## monoclinic Fe5Pt2Ni3 in P2/m, under an applied pressure of 8 GPa
DFT (PBEsol) results
longest distance from Fe to its first shell of neighbours: 2.661 Å
change in volume: -3.300 %

## Cd4TeSeS2 in Cm
revPBE results
volume: 30.4 Å³ per atom

## monoclinic InGa4AlSb6 in Cm
DFT (PBE) results
formation energy: -0.15 eV per atom

## rhombohedral In2GaAl2P5 in R3m
PET-MAD-S 1.6 (machine-learned potential) results
formation energy: -0.52 eV per atom

## wolframite indium niobate, under +1.8% shear between [001] and [010]
HSE06@PBE results
calculated smallest direct gap: 5.165 eV

## orthorhombic lithium nickel vanadate (LiNiVO4) in Cmcm, under +5.4% shear between [010] and [100]
AM05 results
magnetic moment: 0.29 μB per atom

## orthorhombic W3MoSe4Te4 in Pmm2
PBE+D3(BJ) results
formation energy: -0.35 eV per atom

## rhombohedral ScY3O6 in R3
PBEsol0 results
calculated smallest direct gap: 6.930 eV